First-principles data

Calculations on Cs2CdGeCl6 [Fm-3m] with HSE06 hybrid DFT yield a cell volume per atom of 29.8 Å^3/atom.

Calculations on GaNiSrGe2 [I4mm] with BEEF-vdW yield a cell volume per atom of 20.0 Å^3/atom.

Calculations on Hg3CdTe3Se [Cm] with HISS yield a cell volume per atom of 33.0 Å^3/atom.

Calculations on Zn4SeS2Te [Cm] with N12 yield a cell volume per atom of 22.2 Å^3/atom.

Calculations on Sn2PbMgTe4 [P2/m] with r2SCAN meta-GGA yield a cell volume per atom of 31.7 Å^3/atom.

With DFT (PBEsol), we obtain for ZnPtSc [I4mm] a cell volume per atom of 16.2 Å^3/atom.

Calculations on Zn2CaS2Te [P3m1] with mBEEF yield a cell volume per atom of 27.0 Å^3/atom.

With r2SCAN meta-GGA, we obtain for CrRbS2 [R3m] (under biaxial strain of -1% in the (10-10) plane) a cell volume per atom of 21.4 Å^3/atom.